First-principles data

## monoclinic intermetallic Ti2NbV2Fe (C2/m)
PET-OMat-S (machine-learned potential) results
average volume per atom: 15.3 Å³/atom

## Y2CuIn (P4/mmm)
PET-OMAD-S (machine-learned potential) results
C44: 42.10 GPa
νH: 0.303
isotropic aggregate VP: 3.991 km s⁻¹
S-wave velocity of the polycrystalline material: 2.123 km s⁻¹
Debye temperature derived from elastic moduli: 248.9 K

## monoclinic InAl4PAs4 (Cm)
optPBE-vdW results
remark: doubtful: it includes the strain energy of another functional's geometry
formation enthalpy: -0.50 eV/atom

## tetragonal thallium cadmium zinc fluoride (Tl2CdZnF6) (P4/mmm), +2.4% biaxial strain in the (001) plane
DFT (r2SCAN) results
strain energy per atom: 7.187 meV atom⁻¹
average of the two in-plane principal stresses (tension taken as positive): 2.932 GPa

## tetragonal titanium niobium vanadium silicide (Ti4NbVSi4) (P4/m)
PET-OMat-S (machine-learned potential) results
formation enthalpy: -0.73 eV/atom

## tetragonal intermetallic AgV2Ga4 (I4/mmm)
DFT-PBEsol results
average volume per atom: 15.2 Å³/atom

## AlPOTeSe2 (P1)
PBEsol+D3(BJ) results
mh* (harmonic average over directions): 1.024 mₑ

## Li2MgBrCl3 (Amm2)
BLYP results
remark: doubtful: it includes the strain energy of another functional's geometry
formation enthalpy: -1.86 eV/atom

## CuF3 (C2/m), -2.4% biaxial strain in the (001) plane, other dimensions held
r²SCAN+D3(BJ) results
largest single-site spin moment (m_max): 1.206 μB
strain energy per atom: 7.202 meV atom⁻¹
average of the two in-plane principal stresses (tension taken as positive): -4.166 GPa

## BaSe2 (I4/mcm), on the lattice of CaSe2
DFT-PBEsol results
calculated Eg (direct): 1.210 eV

## trigonal manganese nickel palladium oxide (MnNiPdO6) (P312)
r²SCAN+rVV10 results
lowest ω_opt(Γ) (< 0 if imaginary): 183.9 cm-1

## monoclinic cesium silver gold chloride (Cs3Ag2AuCl6) (C2/m)
DFT (LDA) results
remark: doubtful
mh* (harmonic average over directions): 2.829 mₑ